Computed values

Crystal; Space group; Case; Functional; Remark; Result; measured
orthorhombic Sr₂Y₂AgAuSe₂Te₄; Amm2, no. 38; -; r2SCANh; doubtful: it includes the strain energy of another functional's geometry; mixing enthalpy with respect to Cmcm SrYAuSeTe₂ and Cmcm SrYAgSeTe₂ -0.541 meV atom⁻¹; -
cubic Ca₂AuBi; Fm-3m, no. 225; biaxially strained by -2.25% in the (001) plane; PET-OMat-S (machine-learned potential); -; average volume per atom 26.9 Å³/atom; -
orthorhombic V₃PtN; Pmmm, no. 47; -; MACE-MPA-0 (machine-learned potential); -; average volume per atom 12.2 Å³/atom; -
rutile GeO2; P42/mnm; -; DFT-r2SCAN; without LO-TO splitting; highest optical phonon frequency at Γ 853 cm⁻¹; highest zone-centre phonon 870 cm⁻¹ (rutile, single crystal, B2g, Raman)
rhombohedral Zr₂PdN; R-3m, no. 166; -; PET-OMat-S (machine-learned potential); -; formation energy -1.12 eV per atom; -
In3AlAs2Bi2; P3m1; -; DFT-HSE06; -; "modulus of rigidity (Hill average) 21.58 GPa; aggregate Young's modulus Y (VRH) 56.08 GPa; C11 75.49 GPa; C12 34.16 GPa; C13 25.93 GPa; C33 96.93 GPa"; -
orthorhombic ordered Rb₂KAu₂Br₀.₅Cl₀.₅; Imm2, no. 44; -; mBEEF; -; "hole eff. mass (directional harmonic avg.) 0.386 mₑ; mixing enthalpy with respect to I4/mmm Rb₆Au₄BrCl and I4/mmm K₆Au₄BrCl 4.495 meV atom⁻¹"; -
trigonal CoCu₂Ag₂; P3m1, no. 156; at p = 16 GPa; MACE-MPA-0 (machine-learned potential); -; minimum optical phonon frequency ω_min at the Γ point (imaginary modes negative) 81.19 cm⁻¹; -
tetragonal ordered ZrGe₀.₅Si₀.₅O₄; I-4, no. 82; -; DFT-PBEsol; -; calculated smallest direct gap 4.228 eV; -
InGeSb2; R-3m; -; HISS; -; "density of states N(E) averaged over approximately E_F ± 0.2 eV 0.405 states/eV per atom; mean Fermi velocity ⟨v_F⟩ 11.20 10⁵ m/s"; -
hexagonal Zr₂AuC; P6₃/mmc, no. 194; -; DFT-r2SCAN; -; "ρ 9.560 g/cm³; average nearest-neighbor distance 2.477 Å; cell length a 3.347 Å; lattice constant c 14.02 Å; average of the 3 shortest interatomic distances from the Zr site 2.324 Å"; -
RbAlBr6; P1; -; DFT-HSE06; -; calculated band gap 3.62 eV; -